Calculated properties

crystal & theory & remark & result & experiment \\
\hline
Nb$_{4}$O$_{5}$(100)/BeO(11-20) stack & r²SCAN+rVV10 with HSE06 band edges & this method failed a lab check: a barrier's change between two metals on one substrate & n-type SBH 4.88 eV; p-type SBH 4.71 eV & - \\
Zn(0001)/BaSe(100) stack & r²SCAN+rVV10 with HSE06 band edges & this method failed a lab check: a barrier's change between two metals on one substrate & n-type SBH 0.83 eV; p-type SBH 1.83 eV & - \\
Ta$_{3}$AlC$_{2}$(0001)/La$_{4}$Ti$_{3}$O$_{12}$(0001) stack & r²SCAN+rVV10 with HSE06 band edges & this method failed a lab check: a barrier's change between two metals on one substrate & n-type SBH 0.30 eV; p-type SBH 4.20 eV & - \\
CuAl$_{2}$(211)/RbNdO$_{2}$(10-14) stack & r²SCAN+rVV10 with HSE06 band edges & this method failed a lab check: a barrier's change between two metals on one substrate; 4f levels left out & n-type SBH 1.66 eV; p-type SBH 3.13 eV & - \\
Nb$_{3}$B$_{4}$(001)/RuSi(110) stack & r²SCAN+rVV10 with HSE06 band edges & this method failed a lab check: a barrier's change between two metals on one substrate & n-type SBH 0.43 eV; p-type SBH 0.26 eV & - \\
Hf$_{0.9}$Y$_{0.1}$O$_{1.95}$/Ge interface & r²SCAN with hybrid band edges & a learned potential made the glass; this method failed its lab check & band offset CBM(insulator) − CBM(semiconductor) 2.631 eV; band offset VBM(semiconductor) − VBM(insulator) 2.916 eV & - \\
Si(100) with a TiIr$_{3}$ overlayer & r²SCAN with HSE06 band edges & this method failed its lab check & n-type SBH 0.45 eV; p-type SBH 0.67 eV & - \\
GaAs(100) with a Ru overlayer & r²SCAN with HSE06 band edges & this method failed a lab check: a barrier's change between two contacts on one III–V crystal; this method failed a lab check: a barrier's change between two nitrides or other such compounds on Si or Ge & n-type SBH 0.67 eV; p-type SBH 0.55 eV & Ru on GaAs: Schottky barrier for electrons 1.09 eV (single crystal, (100) face, n-type, electrochemically deposited metal, I-V) \\
Cu(111)/polar orthorhombic hafnia-type ZrO$_{2}$(210) & r²SCAN+rVV10 with HSE06 band edges & - & n-type SBH 2.06 eV & Cu on ZrO2: Schottky barrier for electrons 3.25 eV (ALD film on (100) Si, internal photoemission) \\
Pm-3m HoTl(110) on C2/c Y2SiO5(20-1) & r²SCAN+rVV10 with HSE06 band edges & this method failed a lab check: a barrier's change between two metals on one substrate; 4f levels left out & n-type SBH 1.32 eV; p-type SBH 5.24 eV & - \\
AlGaSb$_{2}$(110) with a MoIr overlayer & r²SCAN with HSE06 band edges & this method failed its lab check & n-type SBH 0.36 eV; p-type SBH 0.49 eV & - \\
P213 PdGa(100) on R-3 CaMgC2O6(10-14) & r²SCAN+rVV10 with HSE06 band edges & this method failed a lab check: a barrier's change between two metals on one substrate & n-type SBH 3.08 eV; p-type SBH 4.12 eV & - \\